First-principles data

crystal; space group; theory; result
rutile niobium dioxide; -; r²SCAN; total magnetic moment per atom 0.00 μ_B/atom
MgB4N4; P-3m1; r²SCAN; mean atomic volume 6.6 Å³/atom